Simulation summary

1. CdSnSTe (space group #25), keeping the CdHgSTe lattice: HSE06 min. optical phonon freq. at Γ (imag. as negative) -44.98 cm^-1
2. Cs₂AcLaS₄ (space group #10): r2SCAN calculated electronic band gap 2.93 eV
3. Hg₂MgSeTe₂ (space group #8): r2SCAN ρ 6.434 g/cm3, mean nearest-neighbour (NN) spacing 2.689 Å, length of lattice vector a 14.96 Å, cell parameter along the b axis 4.550 Å, lattice constant c 6.353 Å, β (conventional cell) 115.0 degrees
4. BaBe₂Sb₂ (space group #139): MACE-MPA-0 (machine-learned potential) cell volume per atom 24.5 Å^3/atom
5. ordered Si₀.₅Ge₀.₅ (space group #156), external pressure of 1.5 GPa: B3LYP calculated electronic band gap 1.67 eV [measured: Si0.5Ge0.5 (alloy, amorphous): optical gap = 1.45 eV (film, hydrogenated a-Si,Ge:H, about 50 at.% Ge, glow discharge, Tauc plot)]
6. CsRbSe (space group P42/mmc): HSE06 E_f -1.16 eV atom⁻¹
7. Sc3AlO (space group Pmmm): PBEsol DOS within ~0.2 eV of E_F 0.593 states/eV per atom, modulus of rigidity (Hill average) 51.85 GPa, E_Hill 132.1 GPa, ħω_p (directional average) 3.438 eV, direction-averaged ρλ 15.68 10⁻¹⁶ Ω m², VRH Poisson's ratio 0.274
8. Sb2Se3 (space group C2/m): rVV10 calculated electronic band gap 0.00 eV [measured: Sb2Se3 (phase not stated): band gap = 1.2 eV (direct, approximate value)]